Computed values

Q: What does B2GP-PLYP-D3(BJ)//ωB97X-D3(BJ) give for the gas-phase reaction e + ZrOCl2 → ZrOCl + Cl⁺ + 2e (remark: not checked against measurements)?
A: The thermochemical threshold energy at 0 K is 17.95 eV.

Task: estimate the rev-vdW-DF2//r2SCAN+rVV10 result for (101)-oriented anatase-phase TiO2 with HBr adsorbed on its previously bare surface at an areal density of 7.8 nm⁻² (1.16 nm² cell) (remark: a rebuilt layer, which a real surface needn't reach).
Answer: shift of the vacuum level from the unmodified surface (against the potential deep in the slab) 0.80 eV

Task: estimate the DFT (r2SCAN) result for N_i migration in Ru in P6_3/mmc (at the highest saddle for diffusion in three dimensions, N next to 3 Ru).
Answer: shortest N-Ru distance 1.84 Å, distance of N from the nearest ideal Ru site 1.55 Å and length of N's hop 1.62 Å

Task: estimate the rev-vdW-DF2 with HSE06 band edges result for an interstitial Ru atom in ferroelectric LiNbO3 (with the pure elements as reservoirs) (remark: a lower state may be missing; an unsure finite-size correction; the guest may have taken a host atom's site; not checked against measurements).
Answer: formation energy with Fermi level in mid gap 0.76 eV and most stable charge with Fermi level in mid gap 4 e

Task: estimate the ωB97M-V/SMD//B3LYP-D4 result for In(OH)2(H2O)–NH2 in an aqueous environment (before any attack on the bond shown by the dash, its lowest tautomer has a proton moved).
Answer: In-N Wiberg bond order (bond to the leaving group) 0.36, intrinsic atomic orbital charge on the central In 1.64 e, intrinsic atomic orbital charge on the leaving N -0.82 e, HOMO energy -10.508 eV and LUMO energy (may be a diffuse state) 0.161 eV

Q: What does PBEsol ΔSCF on r2SCAN+rVV10 geometries give for a surface Rh atom (bonded to 9 Rh, and to Ta of the adsorbate; level with the adsorbate-free surface's top heavy atom) beside intact adsorbed TaF5 on uncovered (111) face of rhodium (coverage 1.01 per nm²) (remark: its lab check passed, but had no case like this)?
A: The core-level Rh 3d5/2 binding energy (from the Fermi level, calibrated to one measured line) is 306.80 eV and the core-level Rh 3d5/2 binding-energy shift (relative to the substrate's own line) is -0.42 eV.

Task: estimate the DFT (r2SCAN) result for an O atom (bonded to 2 Ga and 1 Zn at 1.82 to 2.00 Å) in a-InGaZnO4 at a low density of 5.24 g/cm³ (defect-free, quenched sample 6) (remark: such values missed their lab check; a learned potential made the glass; the sign means little, as η is near 1).
Answer: quadrupole coupling C_Q of ¹⁷O 4.43 MHz and field-gradient asymmetry η 0.92

Q: What does RPBE//rev-vdW-DF2 give for the reaction MoO2(NH)* → MoO(OH)N* on Mo/N-terminated β-Mo2N(001)?
A: The activation barrier from the adsorbed reactant is 1.80 eV.

Q: What does optB86b-vdW on r2SCAN geometries give for Li solute in WSi2 in I4/mmm (rich limits set by the pure elements or spontaneous vacancies, ignoring other compounds) (remark: not checked against measurements; may not be converged with the cell's size; this route is in doubt)?
A: The equilibrium activation energy of diffusion as an interstitial, from its most stable site (W-rich) is 5.40 eV and the equilibrium activation energy of diffusion as an interstitial, from its most stable site (Si-rich) is 4.94 eV.

Q: What does LAK on r2SCAN geometries give for an In atom (bonded to 6 O at 2.07 to 2.25 Å) in amorphous In-Zn-O with In:Zn = 1:3 (defect-free, quenched sample 1) (remark: such values missed their lab check, which had only other elements; a learned potential made the glass)?
A: The quadrupole coupling C_Q of ¹¹⁵In is -210 MHz.

Task: estimate the HSE06 ΔSCF on r2SCAN+rVV10 geometries result for a C atom (in C9H10O2Ru; bonded to 3 H and C) of reacted RuCpEt(CO)2 (inserted into a surface Si-N bond) on amorphous Si3N4 bearing 4.3 NH2 groups and 4.3 NH groups per square nanometer (coverage 0.86 per nm²) (remark: not checked against measurements; one small patch, and a learned potential made the glass; the surface is metastable, as it has a lower form; other products may be lower).
Answer: core-level C 1s binding-energy shift (relative to C bonded to 3 H and C in gaseous RuCpEt(CO)2) -1.85 eV

Task: estimate the scalar-relativistic r2SCAN result for an isolated pair of neutral As and Y atoms (lowest electronic state found).
Answer: energy of the next electron configuration found above the lowest (0.6 Å apart) 0.30 eV, energy of the next electron configuration found above the lowest (0.7 Å apart) 0.83 eV, energy of the next electron configuration found above the lowest (0.8 Å apart) 0.78 eV, energy of the next electron configuration found above the lowest (0.9 Å apart) 0.73 eV, energy of the next electron configuration found above the lowest (1 Å apart) 0.66 eV and energy of the next electron configuration found above the lowest (1.1 Å apart) 0.09 eV

Q: What does transition-state theory on optB88-vdW//r2SCAN+rVV10 give for the reaction O-H* + SiMe2(nBu)(NMe2) → O-SiMe2(nBu)* + HNMe2 (SiMe2(nBu)(NMe2) = butyl(dimethylamino)dimethylsilane) on a-SiO2 slab with 4.1 surface OH per nm² (1.45 nm² cell, gas at 10 Pa) (remark: r2SCAN+rVV10 missed its lab check on sticking probabilities; one patch of a glass that a learned potential made; the slab has a lower form; with estimated vibrations)?
A: The log10 of the net rate per site in s⁻¹, ignoring competing reactions (150 °C) is 3.3, the log10 of the net rate per site in s⁻¹, ignoring competing reactions (250 °C) is 3.2, the log10 of the net rate per site in s⁻¹, ignoring competing reactions (350 °C) is 2.1 and the log10 of the net rate per site in s⁻¹, ignoring competing reactions (450 °C) is 1.3.

Task: estimate the r2SCAN ΔSCF on r2SCAN+rVV10 geometries result for a Cl atom (bonded to O and Zr of the surface; accepting an H bond from O) of reacted Cl2 (split into Cl (on Zr) and ClHO (with OH from the slab, on Zr)) on hydroxylated monoclinic ZrO2(-111), with 4.5 bridging OH per nm² (coverage 0.75 per nm²) (remark: not checked against measurements; other products may be lower; less sure, as electrons probably drifted into a level that the hole pulls down).
Answer: core-level Cl 2p3/2 binding-energy shift (relative to Cl bonded to Cl in gaseous Cl2) -2.32 eV and final-state (screening) part of the Cl 2p3/2 shift (relative to Cl bonded to Cl in gaseous Cl2) -2.16 eV

Q: What does ωB97M-V/SMD//B3LYP-D4 give for the second transition state in the aqueous cleavage of the Si-C bond of Si(OH)3-CH3 (a cluster model of a low-k organosilicate) by H3PO4 (3 further explicit waters, etchant at 1 mol/L, dissociative path; at this point: Si-O forms and 4 H transfers)?
A: The intrinsic atomic orbital charge on the central Si is 1.95 e, the intrinsic atomic orbital charge on the leaving C is -0.67 e and the Si-O Wiberg bond order (forming bond) is 0.04.

Task: estimate the rev-vdW-DF2 result for CH3CH2CH2* on the Ni-terminated δ-Ni2Si(100) surface (axes b < a < c) (remark: this method missed its lab check).
Answer: formation energy (against CH4(g) and H2(g)) 1.45 eV